DFT-r2SCAN predicts that In$_5$Ga [Cmmm] has an electrons per atom (filled shells, In 5s) of 1.3, a band centre from the Fermi level (filled shells, In 5s) of -4.52 eV, an electrons per atom (filled shells, In 5p) of 1.7, a band centre from the Fermi level (filled shells, In 5p) of -3.63 eV, an electrons per atom (filled shells, Ga 4s) of 1.4 and a band centre from the Fermi level (filled shells, Ga 4s) of -5.00 eV. DFT-r2SCAN predicts that Sc4Cu2AuAl [R-3m] has an electrons per atom (filled shells, Al 3p) of 2.9 and a band centre from the Fermi level (filled shells, Al 3p) of -2.27 eV. DFT-r2SCAN gives Y$_5$Rh$_4$Ge$_{10}$ [P4/mbm] an electrons per atom (filled shells, Ge 4p) of 2.8 and a band centre from the Fermi level (filled shells, Ge 4p) of -3.14 eV. DFT-r2SCAN gives CaSc$_4$S$_6$ [Cmcm] an electrons per atom (filled shells, Sc 3d) of 1.8, an electrons per atom (filled shells, S 3p) of 4.9 and a band centre from the Fermi level (filled shells, S 3p) of -4.57 eV.